Calculated properties

[HSE06] Zn2MgAs2 in P-3m1: formation enthalpy = -0.4 eV/atom
[r2SCAN] Pt3Ni5 (114) in Immm: workfunction = 5.0 eV
[r2SCAN] ZrCoO4 in P2/c: net spin moment = 0.0 μ_B/atom
[r2SCAN] Hf2O10P2 in Cmce: cell volume per atom = 12 Å^3/atom
[r2SCAN] CuScSb in R3m: density ρ = 6.30 g/cm³, formation energy with respect to competing phases = 73 meV per atom, energy of cohesion = 4.16 eV/atom, N(EF) = 0.25 per eV per atom
[r2SCAN] Ti2Co2SnTe in I-42d: clamped-ion permittivity ε∞ computed with the r2SCAN functional = 19.12
[derived from a search for surface states (r2SCAN)] beta-Ga2Se3 in Cc: semi-local surface gap normalised to the bulk value, Eg,surf/Eg,bulk = 100 %
[r2SCAN] NbRbTe2 (0001) in P6_3/mmc (remark: may be polar): surface formation energy = 0.8 J/m^2
[r2SCAN] Ir2Si3 in P6_3/mmc: formation enthalpy = -0.6 eV/atom
[HSE06] layered CoLiO2: computed smallest valence-to-conduction band separation at the same k-point = 4.36 eV, density ρ = 5.14 g/cm³, formation energy with respect to competing phases = -65 meV per atom; vs measured: density = 5.2 g/cm³ (α-NaFeO2 type, theoretical (fully dense) value)
[r2SCAN+rVV10] AlIn3Cs4Si2P8 in C2: density ρ = 4.01 g/cm³, formation energy with respect to competing phases = 2 meV per atom, energy of cohesion = 3.49 eV/atom
[HSE06] Na4B2O5 in C2/c: computed Eg = 5.1 eV